DFT results

PBE+D3(BJ) gives Zr_{Ti} in SnTiSe4 (P-3m1, No. 164) (1 in 4) a density of states within about 0.4 eV of the Fermi energy of 0.244 states/eV per atom.
PBE gives the (111) facet of Cs2GeCl6 (Fm-3m, No. 225) (5.7 Å film) an electron affinity χ of 3.98 eV.